formula & space group & case & method & remark & result \\
\hline
S-doped 2H-MoTe$_{2}$ (P63/mmc) with 2.08% of Te sites substituted (5.4×10²⁰ cm⁻³) & - & layered bulk crystal, periodic neutral dopants, pristine r2SCAN+rVV10 cell, no SOC & r²SCAN on r²SCAN+rVV10 geometries & the same calculation in HSE06 missed its lab check & theoretical change in E$_{g}$ with doping (host-like valence edge to host-like conduction edge) -0.009 eV \\
aqueous cleavage of the Si-O bond of Si(OSi(OH)3)2F-OSi(OH)3 (a cluster model of SiO2) by OH⁻ & - & 3 additional explicit water molecules, 1 M etchant, associative mechanism & ωB97M-V/SMD//B3LYP-D4 & this method missed its lab check & electronic energy of the first intermediate (adduct) relative to the separated reactants -87.9 kJ mol⁻¹; relative electronic energy of TS2 (H transfer, separated reactants as zero) -83.5 kJ mol⁻¹; INT2 (adduct) electronic energy relative to infinitely separated reactants -129.0 kJ mol⁻¹; third-step (Si–O bond scission) transition-state electronic energy relative to the reactants at infinite separation -104.2 kJ mol⁻¹ \\
second intermediate in the aqueous cleavage of the Si-N bond of Si(NHSiH3)(OH)2-NHSiH3 (a cluster model of silicon nitride) by F⁻ with NH4⁺ & - & 3 further explicit waters, etchant at 1 mol/L, its parts already together, associative path; at this point: adduct & ωB97M-V/SMD//B3LYP-D4 & - & Wiberg index of the scissile Si–N bond to the leaving group 0.41; IAO-derived charge of the silicon center 1.84 e; IAO charge on the leaving N -0.94 e; Wiberg bond order (WBO) of the new silicon–fluorine bond 0.49 \\
adsorbate-free Al(111) surface & - & ordered monolayer of the thiol C2H6S (R-SH → RS* + ½ H2, R = ethyl) & rev-vdW-DF2 & not checked against measurements; a thicker slab binds a little more weakly; a small difference, which magnifies errors & incremental reaction energy per added molecule (3.63 → 4.15 nm⁻², negative if exothermic) -1.0 eV; incremental reaction energy per added molecule (4.15 → 4.84 nm⁻², negative if exothermic) -1.3 eV \\
Ge–N bond cleavage in GeF$_{3}$-NH$_{2}$ (a cluster model of an oxidized germanium nitride surface) by HCl in aqueous solution & - & extra explicit H2O: 3, etchant: 1 mol/L, preassociated, mechanism: associative & ωB97M-V/SMD//B3LYP-D4 & this method missed its lab check & electronic energy of the reactant complex relative to the isolated reactants -28.3 kJ mol⁻¹; electronic energy of the first intermediate (adduct) relative to the separated reactants -81.3 kJ mol⁻¹; relative electronic energy of TS2 (H transfer, separated reactants as zero) -80.9 kJ mol⁻¹; INT2 (adduct) electronic energy relative to infinitely separated reactants -104.5 kJ mol⁻¹; electronic energy of TS3 (Ge–O bond formation) relative to separated reactants -100.7 kJ mol⁻¹; relative electronic energy of intermediate 3 (adduct, separated reactants as zero) -157.1 kJ mol⁻¹ \\
amorphous In-Ga-Zn oxide (In:Ga:Zn = 2:3:1) & - & In atom (bonded to 6 O at 2.11 to 2.40 Å), defect-free, quenched sample 8 & LAK on r²SCAN geometries & such values missed their lab check, which had only other elements; a learned potential made the glass & QCC C_Q for In-115 238 MHz \\
Si & - & substitutional Zn impurity neighboring Co at an interstitial site, charge 0, spin 1/2, about Cs symmetry, nucleus: Si with 3 Si at 2.33 to 2.37 Å, 1 Zn at 2.44 Å and 1 Co at 2.64 Å, 2.64 Å from the atom with the most spin, mean of 2 alike & DFT-HSE06 & the ground state is unsure; may be spin-contaminated & spin-up minus spin-down electron count in the atom's Voronoi cell -0.038 electrons; integrated s spin density inside the atomic PAW sphere 0.002 electrons; atomic p spin population ρ$_{p}$ (PAW sphere) -0.018 electrons \\
clean Ge(001)-(2×1) apart from the reaction site & - & reaction SiH2CH3* → SiH(CH3)* + H* (decomposition of an adsorbed fragment; the group's H moves to a surface Ge atom that is bonded to its site, and its Si atom bonds to a surface Ge atom that is bonded to its site) at neighbouring atoms of two dimers in one row (Ge-SiH2CH3 and Ge-H), in-plane supercell area 2.56 nm² & rev-vdW-DF2//r²SCAN+rVV10 & not checked against measurements; the reference surface relaxed to a lower form & ΔE$_{rxn}$, product at the best site found 0.33 eV \\
m-HfO$_{2}$ & - & Si on the Hf site neighboring W on the Hf site, lowest-energy structure taken separately for each charge & DFT-HSE06 & the supercell may bias an open shell's anisotropy; not checked against measurements & thermodynamic transition level ε(+2/+1) relative to the valence band maximum at a hydrostatic volumetric strain of -1.5% 3.195 eV; thermodynamic transition level ε(+2/+1) relative to the valence band maximum at a hydrostatic volumetric strain of +1.5% 3.153 eV; ε(+2/+1) − E$_{VBM}$ at -2% biaxial (001) strain 3.299 eV; ε(+2/+1) − E$_{VBM}$ at +2% biaxial (001) strain 3.136 eV; ε(+2/+1) − E$_{VBM}$ under [100] uniaxial stress at -1% strain 3.219 eV; ε(+2/+1) − E$_{VBM}$ under [100] uniaxial stress at +1% strain 3.108 eV \\
gas-phase reaction WOF4(AsH3) → WOF4 + AsH3 & - & - & a collision-limit estimate on CCSD(T)//PBE0-D3(BJ) & not checked against measurements & log10 of an upper bound on the high-pressure rate constant in s⁻¹ at 200 °C 12.9 \\
hydroxylated anatase TiO$_{2}$(001) at a terminal OH coverage of 4.7 nm⁻² & - & surface O atom (bonded to H and Ti, and to Ga of the adsorbate; donating an H bond to O; 0.1 Å below the adsorbate-free surface's top heavy atom) beside the adsorbed product of the step O-H* + GaMe3 → O-GaMe2* + CH4, at a coverage of 0.78/nm² & r²SCAN ΔSCF on r²SCAN+rVV10 geometries & its lab check passed, but had no case like this; the real surface's full reconstruction is left out; the product may have lower forms & E$_{B}$(O 1s) (adsorbate-free surface E$_{vac}$ = 0, calibrated to one experimental line) 536.78 eV; ΔBE(O 1s) vs. the substrate peak 1.13 eV; initial-state contribution to the O 1s core-level shift relative to the substrate peak 0.15 eV; relaxation contribution to the O 1s chemical shift with respect to the substrate peak 0.98 eV \\
atomic Cl on PtSi(011), Si termination, axis convention b < a < c, precovered by 10.1 Pt per nm² & - & slab cell with a surface area of 1.58 nm² & rev-vdW-DF2 & the surface itself rearranges; an adsorbed state may be short-lived & d(Cl_ads–Pt_surf), shortest 2.43 Å \\
monoclinic ZrO2 & P21/c & F on O's site next to Ga on Zr's site, charge -1, spin 1/2, on the O site with 3 Zr at a mean 2.09 Å, about C1 symmetry, nucleus: Zr with 7 O at 2.03 to 2.30 Å, 3.44 Å from the atom with the most spin & DD-PBE0 on HSE06 geometries & this charge is never the stable one; the isotropic part lacks core polarization & axial hyperfine parameter b of ⁹¹Zr (defined by A∥ = a + 2b) 0.51 MHz \\
Al(CH$_{3}$)$_{3}$/Ni$_{2}$Al$_{3}$(10$\bar{1}$1) (Al-terminated) & - & - & RPBE//rev-vdW-DF2 & the same calculation in rev-vdW-DF2 missed its lab check; some starts fell apart, so it may be short-lived & ΔE$_{ads}$ (negative for stable adsorption) -0.38 eV; formation energy relative to Al(s), CH$_{4}$(g) and H$_{2}$(g) 1.73 eV \\
cubic BN (F-43m) with S at 1.56% of the N positions and a dopant density of 1.3 × 10²¹ /cm³ & - & periodic charge-neutral doping, pristine r2SCAN lattice constants, SOC not included & LAK on r²SCAN geometries & not checked against measurements & impurity scattering potential for electrons (rms matrix element times cell volume) at q = 1.74 Å⁻¹ and 0.00 eV from the conduction band edge 11 eV Å³ \\
CH$_{4}$* → CH$_{3}$* + H* elementary reaction on Si-terminated NiSi$_{2}$ ((111) facet) with a CH$_{3}$ precoverage of 5.2 per nm² & - & slab cell with a surface area of 1.15 nm² & rev-vdW-DF2 & - & d(C–H) at the transition state for the bond being cleaved 1.44 Å; abs(ν$_{imag}$) at the TS, rigid slab 1319 cm-1; net atomic Bader charges summed over the adsorbate in the transition state -0.32 e; E$_{ZPE}$(TS) − E$_{ZPE}$(IS) -0.11 eV \\
InGaZnO4 (R3m) with Pb on 25% of the In sites (3.1×10²¹ cm⁻³) & - & crystal with Ga and Zn in separate layers, periodic array of neutral dopants, at the undoped r2SCAN lattice, no spin-orbit coupling & TASK on r²SCAN geometries & not checked against measurements; its carriers are neither clearly free nor bound & doping-induced valence band edge shift (aligned at the host cores) -0.006 eV; spectral weight retained by the valence band edge 99 %; Pb share of the VB edge 0.1 %; E$_{v}$(minority spin) − E$_{v}$(majority spin) 0.009 eV \\
amorphous indium gallium zinc oxide with an atomic ratio of In:Ga:Zn = 5:1:3 & - & O atom (bonded to 2 In, 1 Ga and 1 Zn; 2.94 Å from the defect) at interstitial H (charge -1; as a hydroxyl; nearest metals Zn at 2.5 Å, Zn at 2.8 Å, In at 2.8 Å, In at 2.8 Å and Zn at 2.8 Å) & DFT-r2SCAN & such values missed their lab check; a learned potential made the glass; it may ionize in a larger cell; metals trap two of the electrons, and in HSE06 such forms are almost never as stable as charge +1; includes a lasting rearrangement of the glass & C_Q (e²qQ/h) of ¹⁷O -2.06 MHz; asymmetry parameter of the nuclear quadrupole interaction 0.65 \\
amorphous In-Ga-Zn oxide (In:Ga:Zn = 1:2:1) & - & Zn atom (with a share of the trapped electrons; neighbours O at 1.94, 2.01 and 2.02 Å; nearest metal Ga at 2.44 Å; 1.58 Å from the defect) at an O vacancy holding one H (charge -1; as H on metal; the missing O was bonded to 2 In and 1 Ga; nearest metals Zn at 1.6 Å, Ga at 1.7 Å, In at 2.3 Å, In at 2.5 Å and In at 3.7 Å) & LAK on r²SCAN geometries & such values missed their lab check; a learned potential made the glass; metals trap two of the electrons, and in HSE06 such forms are almost never as stable as charge +1; the sign means little, as η is near 1 & ⁶⁷Zn quadrupolar coupling constant C_Q 19.0 MHz; asymmetry parameter of the nuclear quadrupole interaction 0.90 \\
gas-phase reaction of Rh(C$_{2}$H$_{4}$)$_{2}$(acac) with HI to give RhH(C$_{2}$H$_{4}$)$_{2}$(acac)I & - & acac: acetylacetonate & transition-state theory with Eckart tunneling on PW6B95-D3(BJ)//ωB97X-D3(BJ) & the same calculation in ωB97M-V missed its lab check on rates; part of the path wasn't followed, so the barrier may be higher; may be far slower at low pressure & log₁₀ of the second-order rate constant (cm³ molecule⁻¹ s⁻¹) in the infinite-pressure limit at 100 °C -15.5; log₁₀ of the second-order rate constant (cm³ molecule⁻¹ s⁻¹) in the infinite-pressure limit at 200 °C -15.1; log₁₀ of the second-order rate constant (cm³ molecule⁻¹ s⁻¹) in the infinite-pressure limit at 300 °C -14.9; log₁₀ of the second-order rate constant (cm³ molecule⁻¹ s⁻¹) in the infinite-pressure limit at 400 °C -14.7 \\
Ru & P6$_{3}$/mmc & tensile loading in the [2$\bar{1}$$\bar{1}$3] direction, uniaxial stress state & DFT-r2SCAN & past the first instability in r2SCAN & transverse strain along [01$\bar{1}$0] at 7.5% tensile strain -1.3 %; transverse strain along [01$\bar{1}$0] at 8.8% tensile strain -1.4 %; transverse strain along [01$\bar{1}$0] at 10% tensile strain -1.6 %; transverse strain along [01$\bar{1}$0] at 11.1% tensile strain -1.7 %; transverse strain along [01$\bar{1}$0] at 12.5% tensile strain -1.8 %; transverse strain along [01$\bar{1}$0] at 15% tensile strain -1.9 % \\
W at the Cu(111)/Ru(0001) coincidence interface & - & A = 0.72 nm² per solute, coincidence lattice of 13:12 surface meshes, azimuthal rotation 16.1°, Ru strained by -2.7% and -2.7% & DFT-r2SCAN & not checked against measurements; an idealized interface, with no sites tried inside the Ru & E$_{seg}$,min (from a bulk Cu substitutional site, negative if bound) -1.41 eV \\
gallium grain-boundary diffusion along the CSL Σ5 (210)[001] symmetric tilt boundary in face-centred cubic copper & - & - & RPBE & the same calculation in r2SCAN missed its lab check & ΔE$_{seg}$ (reference: most stable solute site in bulk Cu, negative = segregation favored) -0.16 eV \\
amorphous Al2O3 on amorphous InGaZnO4 & - & Ga atom (bonded to 4 O at 1.77 to 1.94 Å; 2.7 Å from the defect's centre; 0.5 Å into the amorphous InGaZnO4 from the interface) at an O vacancy (charge +2; 0.2 Å into the amorphous InGaZnO4 from the interface) in a stack & r²SCAN ΔSCF on HSE06 geometries & atoms' shifts narrowly missed their lab check; one small model of the interface; includes a wider rearrangement of the stack; not converged with the cell's size & Ga 2p chemical shift relative to the same atom in the absence of the defect 0.89 eV \\
luzonite Ga$_{3}$AlAs$_{4}$ & - & Rh on the Al site, alloy with ordered site occupancies & DD-RSH-CAM & less sure for a partly filled d or f shell; a charge may not be stable; a lower state may be missing & (+/2+) double donor level above the valence band 0.09 eV; (+/2+) double donor level below the conduction band 1.80 eV \\
gaseous Pt(CH3O)2F4 & - & - & PBE0-D3(BJ)//ωB97X-D3(BJ) & the singlet is spin-contaminated, so the true gap may be twice this; strong spin-orbit coupling is left out & singlet–triplet gap (E$_{S}$ − E$_{T}$) 1.7 kJ mol⁻¹ \\
porous OSG (SiCOH) with CH3/Si = 2/3 (Si$_{27}$C$_{18}$O$_{45}$H$_{54}$ cell) & - & reaction Si-CH3 + CH3OH → Si-OCH3 + CH4 of one molecule with one Si-CH3 bond, average of 3 typical bonds & PBE0-D3(BJ) on r²SCAN+rVV10 geometries & barely checked against measurements; the glass is a bond-switching model; probably about 0.2 eV too low, to judge by coupled cluster on molecules & E$_{TS}$ (vs. free gas + empty glass) 1.77 eV; activation barrier ΔE‡ referenced to the molecule's most stable precursor state at the bond 2.26 eV \\
clean β-Si$_{3}$N$_{4}$(0001) surface & - & surface N atom (bonded to H and 2 Si; 0.4 Å below the adsorbate-free surface's top heavy atom; one of 2 alike) beside reacted SiH2(NHtBu)2 (split into C8H19N2Si (on N and Si), H (on Si) and 2 × H (on N)), at a coverage of 0.67/nm² & r²SCAN+rVV10 & the surface is metastable, as it has a lower form; other products may be lower & internuclear distance of the nitrogen-hydrogen bond 1.01 Å; internuclear distance of the nitrogen-silicon bond 1.68 Å \\
Ta$_{2}$O$_{5}$ (amorphous) & - & one Ne atom, at one cell's bottleneck, in a ring of 5 Ta and 5 O atoms, centred 1.49 Å from the nearest atom of the undisturbed glass, closest contact Ne to O 2.24 Å & r²SCAN on r²SCAN+rVV10 geometries & not checked against measurements; a learned potential made the glass; bonds of the glass change; the barrier is only a lower bound for its path; the top is approximate, as no saddle converged & permeation barrier (highest point on the lowest-barrier path through the glass, relative to the free gas) 1.74 eV; diffusion activation energy E$_{D}$ (maximum along the most favourable pathway through the glass, measured from the most stable site) 1.82 eV \\
first transition state in the aqueous cleavage of the Si-Si bond of SiHF-Si on an edge of a ten-atom cage cut from silicon and capped with H, as on a (100) face (a cluster model of silicon) by water (helped by H3PO4) & - & 3 further explicit waters, etchant at 1 mol/L, associative path; at this point: Si-O forms and H transfer & B3LYP-D4/C-PCM & - & Si–Si(leaving group) distance 2.383 Å; magnitude of the imaginary vibrational frequency 90 cm-1; silicon–oxygen separation along the forming bond 1.942 Å; attack angle relative to the bond to the leaving group 147 deg \\
hydroxylated alpha-phase Al$_{2}$O$_{3}$ (0001) with 15.3 × 10¹⁴ bridging OH groups per cm² & - & O atom (in Cl3HOW; bonded to H and W; accepting an H bond from O) of the adsorbed product of the step O-WCl4* + H2O → O-WCl3(OH)* + HCl (earlier: WCl5 binds at O-H and loses Cl as HCl), at a coverage of 0.73/nm² & r²SCAN+rVV10 & the product may have lower forms & internuclear distance of the oxygen-hydrogen bond 0.97 Å; internuclear distance of the oxygen-tungsten bond 1.91 Å; accepted H-bond length (H···acceptor, O donor) 2.01 Å; height z (z = 0 at the top heavy atom of the adsorbate-free surface) 2.3 Å \\
a-In-Ga-O (cation ratio In:Ga = 1:1) & - & O atom (bonded to 2 In and 2 Ga; 3.90 Å from the defect) at an O vacancy holding two H (charge +2; as one H on metal and a hydroxyl; the missing O was bonded to 2 In and 1 Ga; nearest metals Ga at 1.8 Å, In at 2.3 Å, In at 2.9 Å, In at 3.7 Å and Ga at 3.7 Å) & LAK on r²SCAN geometries & such values missed their lab check; a learned potential made the glass & C_Q (e²qQ/h) of ¹⁷O -2.62 MHz \\